{"compound": "galena (PbS)", "space_group": "Fm-3m", "method": "r²SCAN+SOC", "remark": "The undoped crystal's own electrons and holes change the coefficient by 10 μV/K or more up to 10¹⁸ per cm³ at 300 K, up to 10¹⁹ at 600 K and up to 10¹⁹ at 900 K, and the second set's often at heavier doping and lower temperature too. Those values hang on the gap, and on giving electrons and holes the same relaxation time. r2SCAN usually makes a gap too narrow. HSE06 gives these bands a gap of 0.29 eV", "undoped Seebeck coefficient α at room temperature (scattering rate ∝ DOS) [μV/K]": 8, "undoped Seebeck coefficient α at 600 K (scattering rate ∝ DOS) [μV/K]": 3, "undoped Seebeck coefficient α at 900 K (scattering rate ∝ DOS) [μV/K]": -4}
{"compound": "cobaltite (CoAsS)", "method": "r²SCAN+SOC", "remark": "The undoped crystal's own electrons and holes change the coefficient by 10 μV/K or more up to 10¹⁸ per cm³ at 900 K, and the second set's often at heavier doping and lower temperature too. Those values hang on the gap, and on giving electrons and holes the same relaxation time. r2SCAN usually makes a gap too narrow. HSE06 gives these bands a gap of 1.73 eV", "undoped Seebeck coefficient α at 600 K (scattering rate ∝ DOS) [μV/K]": 595, "undoped Seebeck coefficient α at 900 K (scattering rate ∝ DOS) [μV/K]": 253}
{"compound": "AgBiS2", "space_group": "R-3m", "method": "HSE06+SOC", "undoped Seebeck coefficient α at 600 K (scattering rate ∝ DOS) [μV/K]": -364, "undoped Seebeck coefficient α at 900 K (scattering rate ∝ DOS) [μV/K]": -244}
{"compound": "RbSc5Te8", "space_group": "C2/m", "method": "HSE06+SOC", "undoped Seebeck coefficient α at 600 K (scattering rate ∝ DOS) [μV/K]": 535, "undoped Seebeck coefficient α at 900 K (scattering rate ∝ DOS) [μV/K]": 358}